Relaxed structures from a DFT study of Ru substituting for W at the coincidence interface of tetragonal WSi2(110) with Ta-terminated WC-type TaN(0001)

They can include metastable forms and reference structures, such as a clean host or a free molecule. Learned potentials proposed many of the starting structures, and made any amorphous part.

A slab (N27RuSi48Ta36W23), relaxed in r2SCAN with the first 30 atoms held:
135
Lattice="9.0291 0 0 4.4596 7.8509 0 0 0 35.37" pbc="T T F"
N 3.087 0.066 13.647
N 4.555 2.67 13.633
N 7.56 2.696 13.634
N 5.983 5.327 13.565
N 9.033 5.284 13.633
N 0.057 0.073 13.676
N 6.062 0.069 13.683
N 1.55 2.692 13.656
N 3.017 5.288 13.671
Ta 4.52 4.399 15.024
Ta 7.423 4.5 14.988
Ta 6.052 7.072 15.049
Ta 6.108 1.781 15.085
Ta 9.1 1.89 15.107
Ta 10.508 4.349 15.133
Ta 9.045 6.99 15.101
Ta 3.102 1.817 15.178
Ta 12.052 7.009 15.187
Si 5.632 5.585 17.247
Si 7.836 1.638 17.416
Si 10.167 2.918 17.395
Si 5.564 3.06 17.352
Si 10.132 5.704 17.4
Si 7.736 6.951 17.38
W 1.064 0.369 17.514
W 5.571 0.404 17.495
W 7.966 4.25 17.503
W 3.317 4.338 17.486
Si 3.318 1.665 17.698
Si 12.384 6.914 17.69
Ta 3.048 1.815 6.507
Ta 6.058 1.813 6.505
Ta 9.068 1.814 6.508
Ta 4.533 4.432 6.502
Ta 7.545 4.431 6.5
Ta 10.555 4.431 6.508
Ta 6.021 7.05 6.503
Ta 9.032 7.049 6.506
Ta 12.04 7.049 6.509
N 0.047 0.07 7.974
N 3.06 0.07 7.971
N 6.07 0.068 7.974
N 1.536 2.686 7.975
N 4.545 2.684 7.97
N 7.556 2.683 7.97
N 3.02 5.305 7.973
N 6.031 5.304 7.964
N 9.044 5.304 7.97
Ta 7.542 4.43 9.348
Ta 3.046 1.812 9.363
Ta 6.055 1.812 9.359
Ta 9.066 1.813 9.363
Ta 4.53 4.43 9.352
Ta 10.552 4.43 9.363
Ta 6.019 7.048 9.354
Ta 9.03 7.048 9.361
Ta 12.037 7.048 9.368
N 0.042 0.069 10.807
N 3.061 0.074 10.802
N 6.072 0.065 10.808
N 1.539 2.682 10.812
N 4.541 2.679 10.798
N 7.556 2.681 10.795
N 3.016 5.309 10.805
N 6.028 5.305 10.781
N 9.045 5.303 10.796
Ta 3.053 1.81 12.245
Ta 6.063 1.811 12.227
Ta 9.066 1.81 12.241
Ta 4.524 4.433 12.204
Ta 7.535 4.431 12.198
Ta 10.55 4.431 12.242
Ta 9.032 7.042 12.232
Ta 6.014 7.054 12.212
Ta 12.038 7.048 12.256
Si 6.732 1.042 19.737
W 4.485 2.36 19.749
Si 2.209 3.66 19.737
Si 6.738 3.659 19.702
Si 4.468 4.963 19.726
Si 8.976 4.958 19.729
W 6.712 6.264 19.736
Si 8.947 7.577 19.741
Si 2.204 1.023 19.799
W 8.994 2.334 19.752
W 11.207 6.27 19.762
Si 4.456 7.582 19.8
W 1.104 0.378 22.026
W 5.614 0.384 22.015
Si 3.364 1.699 22.028
Si 7.872 1.699 22.012
Si 5.6 3 22.03
Si 10.104 2.997 22.015
W 3.337 4.31 22.012
W 7.848 4.308 22.006
Si 5.595 5.616 22.02
Si 10.098 5.617 22.037
Si 7.82 6.913 22.015
Si 12.332 6.918 22.033
Si 2.226 1.032 24.3
Si 6.735 1.032 24.294
W 4.477 2.345 24.282
W 8.991 2.344 24.27
Si 2.218 3.658 24.294
Si 6.731 3.657 24.294
Si 4.453 4.958 24.298
Si 8.965 4.958 24.295
W 6.707 6.27 24.279
W 11.22 6.269 24.285
Si 4.444 7.579 24.302
Si 8.958 7.581 24.299
W 1.11 0.373 26.52
Si 7.871 1.692 26.549
Si 10.111 2.996 26.549
W 7.843 4.315 26.519
W 5.633 0.389 26.55
Si 3.36 1.691 26.59
Si 5.594 2.997 26.588
W 3.32 4.298 26.551
Si 5.593 5.621 26.597
Si 10.1 5.62 26.588
Si 7.82 6.917 26.597
Si 12.34 6.918 26.59
Ru 8.991 2.344 28.548
W 4.477 2.344 28.718
W 6.707 6.269 28.727
W 11.22 6.269 28.718
Si 2.162 1.032 28.855
Si 6.719 1.022 28.88
Si 2.234 3.666 28.88
Si 6.791 3.656 28.855
Si 4.42 4.939 28.908
Si 8.937 4.905 28.855
Si 4.476 7.634 28.856
Si 8.992 7.6 28.908

A slab (N27RuSi48Ta36W23), relaxed in r2SCAN with the first 30 atoms held:
135
Lattice="9.0291 0 0 4.4596 7.8509 0 0 0 35.37" pbc="T T F"
N 3.087 0.066 13.647
N 4.555 2.67 13.633
N 7.56 2.696 13.634
N 5.983 5.327 13.565
N 9.033 5.284 13.633
N 0.057 0.073 13.676
N 6.062 0.069 13.683
N 1.55 2.692 13.656
N 3.017 5.288 13.671
Ta 4.52 4.399 15.024
Ta 7.423 4.5 14.988
Ta 6.052 7.072 15.049
Ta 6.108 1.781 15.085
Ta 9.1 1.89 15.107
Ta 10.508 4.349 15.133
Ta 9.045 6.99 15.101
Ta 3.102 1.817 15.178
Ta 12.052 7.009 15.187
Si 5.632 5.585 17.247
Si 7.836 1.638 17.416
Si 10.167 2.918 17.395
Si 5.564 3.06 17.352
Si 10.132 5.704 17.4
Si 7.736 6.951 17.38
W 1.064 0.369 17.514
W 5.571 0.404 17.495
W 7.966 4.25 17.503
W 3.317 4.338 17.486
Si 3.318 1.665 17.698
Si 12.384 6.914 17.69
Ru 1.553 2.698 4.696
Ta 3.044 1.814 6.478
Ta 6.06 1.819 6.511
Ta 9.074 1.817 6.477
Ta 4.539 4.434 6.489
Ta 7.535 4.438 6.491
Ta 10.552 4.429 6.479
Ta 6.021 7.038 6.494
Ta 9.027 7.046 6.513
Ta 12.046 7.048 6.515
N 6.031 5.303 7.934
N 0.045 0.052 7.977
N 3.062 0.051 7.976
N 6.07 0.068 7.969
N 1.535 2.685 7.97
N 4.561 2.691 7.973
N 7.54 2.691 7.973
N 3.033 5.315 7.976
N 9.028 5.315 7.974
Ta 4.529 4.429 9.347
Ta 7.544 4.429 9.346
Ta 3.048 1.812 9.365
Ta 6.056 1.813 9.362
Ta 9.065 1.812 9.365
Ta 10.552 4.431 9.366
Ta 9.029 7.047 9.364
Ta 12.038 7.047 9.37
Ta 6.019 7.05 9.351
N 0.043 0.069 10.808
N 3.06 0.074 10.802
N 6.073 0.066 10.813
N 1.539 2.682 10.808
N 4.541 2.68 10.798
N 7.557 2.682 10.796
N 3.017 5.308 10.805
N 6.028 5.305 10.778
N 9.044 5.301 10.797
Ta 3.053 1.81 12.242
Ta 6.063 1.811 12.227
Ta 9.066 1.811 12.238
Ta 4.525 4.433 12.203
Ta 7.534 4.431 12.197
Ta 10.551 4.431 12.239
Ta 9.033 7.041 12.232
Ta 6.014 7.054 12.211
Ta 12.038 7.048 12.255
Si 6.733 1.043 19.736
W 4.485 2.361 19.748
Si 2.208 3.661 19.735
Si 6.738 3.659 19.702
Si 4.467 4.964 19.726
Si 8.976 4.959 19.728
W 6.713 6.264 19.729
Si 8.948 7.579 19.742
Si 2.204 1.023 19.799
W 8.994 2.336 19.752
W 11.208 6.271 19.761
Si 4.457 7.583 19.8
W 1.11 0.372 22.021
W 5.616 0.387 22.015
Si 3.363 1.701 22.025
Si 7.875 1.701 22.017
Si 5.601 3.001 22.025
Si 10.103 2.997 22.018
W 3.336 4.312 22.011
W 7.846 4.315 22.007
Si 5.595 5.617 22.017
Si 10.099 5.619 22.032
Si 7.822 6.915 22.012
Si 12.334 6.922 22.03
Si 2.219 1.037 24.299
Si 6.749 1.043 24.312
W 4.47 2.348 24.276
W 8.999 2.336 24.255
Si 6.734 3.647 24.287
Si 2.205 3.653 24.312
Si 4.447 4.963 24.286
Si 8.977 4.952 24.288
W 6.707 6.274 24.292
W 11.225 6.279 24.279
Si 4.448 7.589 24.301
Si 8.962 7.591 24.287
W 5.632 0.409 26.543
W 3.309 4.312 26.543
W 7.86 4.292 26.492
W 1.113 0.374 26.571
Si 3.323 1.691 26.564
Si 7.913 1.721 26.644
Si 5.565 2.994 26.565
Si 10.07 2.976 26.645
Si 5.601 5.588 26.572
Si 10.123 5.647 26.566
Si 7.85 6.897 26.572
Si 12.364 6.953 26.565
W 4.329 2.32 28.697
W 6.824 6.075 28.687
W 11.321 6.389 28.698
Si 6.724 3.518 28.767
Si 9.095 4.898 28.767
Si 2.243 0.792 28.908
Si 6.589 1.089 28.897
Si 2.245 3.815 28.897
Si 4.468 4.9 28.85
Si 4.651 7.448 28.909
Si 9.008 7.542 28.85

A slab (N27RuSi48Ta36W23), relaxed in r2SCAN with the first 30 atoms held:
135
Lattice="9.0291 0 0 4.4596 7.8509 0 0 0 35.37" pbc="T T F"
N 3.087 0.066 13.647
N 4.555 2.67 13.633
N 7.56 2.696 13.634
N 5.983 5.327 13.565
N 9.033 5.284 13.633
N 0.057 0.073 13.676
N 6.062 0.069 13.683
N 1.55 2.692 13.656
N 3.017 5.288 13.671
Ta 4.52 4.399 15.024
Ta 7.423 4.5 14.988
Ta 6.052 7.072 15.049
Ta 6.108 1.781 15.085
Ta 9.1 1.89 15.107
Ta 10.508 4.349 15.133
Ta 9.045 6.99 15.101
Ta 3.102 1.817 15.178
Ta 12.052 7.009 15.187
Si 5.632 5.585 17.247
Si 7.836 1.638 17.416
Si 10.167 2.918 17.395
Si 5.564 3.06 17.352
Si 10.132 5.704 17.4
Si 7.736 6.951 17.38
W 1.064 0.369 17.514
W 5.571 0.404 17.495
W 7.966 4.25 17.503
W 3.317 4.338 17.486
Si 3.318 1.665 17.698
Si 12.384 6.914 17.69
Ru 9.035 3.538 4.746
Ta 3.093 1.791 6.502
Ta 6.021 1.793 6.498
Ta 9.071 1.758 6.486
Ta 4.531 4.435 6.507
Ta 7.498 4.463 6.476
Ta 10.593 4.455 6.48
Ta 6.017 7.048 6.509
Ta 12.041 7.045 6.513
Ta 9.033 7.101 6.503
N 0.047 0.037 7.987
N 3.067 0.074 7.97
N 6.063 0.072 7.972
N 1.544 2.68 7.956
N 4.545 2.677 7.968
N 7.547 2.679 7.95
N 3.045 5.32 7.984
N 6.003 5.32 7.977
N 9.042 5.314 7.95
Ta 7.54 4.432 9.344
Ta 3.044 1.814 9.366
Ta 6.058 1.813 9.361
Ta 9.066 1.81 9.358
Ta 4.53 4.429 9.359
Ta 10.554 4.431 9.357
Ta 6.019 7.049 9.362
Ta 9.03 7.045 9.364
Ta 12.036 7.048 9.375
N 0.042 0.069 10.807
N 3.063 0.075 10.804
N 6.071 0.067 10.81
N 1.539 2.683 10.803
N 4.542 2.677 10.8
N 7.557 2.682 10.787
N 3.016 5.308 10.805
N 6.028 5.305 10.781
N 9.045 5.302 10.788
Ta 3.053 1.81 12.245
Ta 6.063 1.812 12.227
Ta 9.066 1.811 12.238
Ta 4.524 4.432 12.206
Ta 7.535 4.431 12.195
Ta 10.55 4.431 12.238
Ta 9.032 7.042 12.233
Ta 6.014 7.054 12.215
Ta 12.038 7.048 12.258
Si 6.731 1.042 19.736
W 4.483 2.361 19.748
Si 2.207 3.661 19.735
Si 6.736 3.659 19.702
Si 4.465 4.964 19.726
Si 8.975 4.958 19.728
W 6.711 6.263 19.729
Si 8.946 7.579 19.741
Si 2.202 1.023 19.799
W 8.992 2.335 19.752
W 11.206 6.271 19.76
Si 4.455 7.583 19.8
W 1.106 0.371 22.02
W 5.613 0.386 22.014
Si 3.359 1.7 22.025
Si 7.872 1.7 22.017
Si 5.597 3 22.025
Si 10.1 2.996 22.018
W 3.332 4.311 22.011
W 7.843 4.314 22.006
Si 5.591 5.616 22.017
Si 10.096 5.618 22.032
Si 7.818 6.914 22.012
Si 12.33 6.921 22.03
Si 2.214 1.035 24.299
Si 6.744 1.041 24.312
W 4.465 2.347 24.276
W 8.994 2.334 24.255
Si 6.729 3.645 24.287
Si 2.2 3.651 24.312
Si 4.442 4.961 24.286
Si 8.972 4.951 24.288
W 6.702 6.272 24.292
W 11.22 6.277 24.279
Si 4.442 7.588 24.3
Si 8.957 7.589 24.287
W 5.625 0.407 26.543
W 3.303 4.31 26.543
W 7.854 4.29 26.492
W 1.106 0.372 26.57
Si 3.317 1.689 26.563
Si 7.907 1.72 26.644
Si 5.559 2.992 26.565
Si 10.064 2.975 26.645
Si 5.594 5.586 26.571
Si 10.117 5.645 26.566
Si 7.844 6.895 26.572
Si 12.357 6.951 26.564
W 4.322 2.318 28.697
W 6.816 6.073 28.686
W 11.313 6.386 28.697
Si 6.717 3.516 28.767
Si 4.462 4.898 28.849
Si 9.088 4.895 28.767
Si 9.001 7.54 28.85
Si 2.234 0.79 28.907
Si 6.582 1.086 28.895
Si 2.238 3.813 28.895
Si 4.644 7.446 28.91
